Computed values

Co2PdPt6 (C2/m, #12) by r²SCAN -> mean Bader charge (Co) 0.73 e, mean Bader charge (Pd) 0.00 e, mean Bader charge (Pt) -0.24 e